{"formula": "ZnSnO3 in non-crystalline form", "case": "reaction Sn-O + NH3 → Sn-NH2 + H-O of one molecule with one Sn-O bond, for cleavage of one typical Sn–O bond of length 2.04 Å, Sn center bound to 6 O, departing O bound to 2 Sn and 1 Zn, angles at O of 127° and 128° to the bond", "xc": "r2SCAN on r2SCAN+rVV10 geometries", "remark": "barely checked against measurements; a learned potential made the glass; other bonds change too; probably about 0.2 eV too low, to judge by coupled cluster on molecules; the search is unsure in glasses with a metal; includes the molecule's move from another atom, where it may react more easily; a higher saddle may lie on the way", "barrier height from the molecule's lowest-energy configuration adjacent to the bond [eV]": 1.18}